Sn₂ZnNa₆ (No. 12) was studied in PBE, where its density of states within about 0.2 eV of the Fermi energy equals 0.106 states/eV per atom. FeCoAl2 (Pmc21) was studied in PBE, where its calculated energy gap equals 0.00 eV. Within GFN1-xTB (tight binding), MoTiS₃Se (No. 156) (-0.75% equibiaxial strain in (0001)) (remark: doubtful: it relaxed to a cell whose proportions differ from the given one's by over 8%) is found to have a mean atomic volume of 17.9 A^3/atom. Within PBEsol, VZrSr₂S₆ (No. 164) (at p = 4.5 GPa) is found to have an a-axis lattice constant of 6.393 angstrom, a unit-cell edge length c of 5.633 angstrom, a D_calc of 4.245 g/cc, an average nearest-neighbor distance of 2.519 angstrom and an average nearest-neighbor distance at the 6-coordinate V site of 2.352 angstrom.